DFT results

According to r2SCAN's bands fitted to HSE06's (without spin-orbit coupling), Hg₂ZnS₃ (Cmc2₁, orthorhombic) (temperature: 300, bands: hse06, carriers: electrons, doping: 18) has a HSE06 bandgap used in the calculation of 1.26 eV. According to r2SCAN's bands fitted to HSE06's (without spin-orbit coupling), Na₃TeF (Pm3̄m, cubic) (temperature: 900, bands: hse06, carriers: holes, doping: 19) has a HSE06 bandgap used in the calculation of 3.29 eV.